First-principles data

RbCsCaH4 [I4mm]; r2SCAN meta-GGA; orientationally averaged effective hole mass (harmonic average): 1.248 m0
ordered In0.125Sc0.125Al0.75N [P3m1]; PET-MAD-S 1.6 (machine-learned potential); C44: 59.25 GPa; Poisson's ratio (Voigt–Reuss–Hill average): 0.294; vL (polycrystal): 8.585 km s⁻¹; transverse sound velocity vt of the polycrystalline aggregate: 4.635 km s⁻¹; ΘD (elastic): 682.2 K
TaNbFe [Imma]; HSE06 hybrid DFT; calculated Eg: 0.00 eV
MgZn5S2Te4 [Cm]; DFT (PBEsol) (remark: doubtful); average ε∞: 7.654; isotropically averaged refractive index n(λ → ∞): 2.767
YScAl2Ge2 [Pm]; r2SCAN meta-GGA; volume: 19.1 Å³/atom
WSnS2Se2 [R3m]; r2SCAN meta-GGA (remark: doubtful: it includes the strain energy of another functional's geometry); formation energy: -0.34 eV per atom
Cd2GaPN4 [Pmn2_1]; SOGGA11-X; calculated Eg: 4.01 eV
EuSnSeTe [R-3m]; AM05+U+SOC; magnetic moment per atom: 1.74 Bohr magnetons per atom
bcc Mo, +1% strain along [110], no Poisson relaxation; r2SCAN meta-GGA; electron-phonon resistivity at 300 K: 5.6 uOhm cm; vs expt.: unstrained Mo (Im-3m): resistivity 5.2 μΩ cm (bulk)
VPd7 [I4/mmm], [110] axis strained uniaxially by +2%; HISS; calculated Eg: 0.00 eV
Ti6C [Cmmm], on the lattice of Ti6O; HSE12; electronic density of states near the Fermi level (within about 0.2 eV): 0.474 states/eV per atom
CaAl2C2 [P-3m1]; r2SCAN meta-GGA; formation energy: -0.41 eV per atom
Sn2S3Te [Pmn21]; OFR2 (remark: doubtful: it includes the strain energy of another functional's geometry); formation energy: -0.34 eV per atom
Zr3FeRh2 [P4/mmm]; DFT (PBEsol) (remark: without LO-TO splitting); ω_max(Γ): 214 cm-1
Sr2HfPtO6 [C2/m], (001) plane strained biaxially by +1.5%; HSE06 hybrid DFT; calculated Eg: 3.40 eV
ordered Mg0.4Hg0.4Zn0.2Se [R3m]; r2SCAN meta-GGA; volume: 26.8 Å³/atom